Compound & Case & Functional & Remark & ¹⁷O quadrupole coupling C_Q (eQV_zz/h) [MHz] \\
\hline
am-InGaZnO$_{4}$ & O atom (bonded to 1 In and 2 Ga; 3.29 Å from the defect) at interstitial H (charge +1; as a hydroxyl; nearest metals Zn at 2.2 Å, Ga at 2.4 Å, In at 2.7 Å, Ga at 2.8 Å and In at 2.9 Å) & LAK on r2SCAN geometries & such values missed their lab check; a learned potential made the glass & 4.91 \\